First-principles data

When CuAgAl2S3Te (space group P1) (P1 order with 50% unlike pairs) is calculated with SCAN0 (remark: doubtful: it includes the strain energy of another functional's geometry), the energy difference ΔE with respect to the P1 arrangement having 67% dissimilar-atom pairs is 58.10 meV/atom.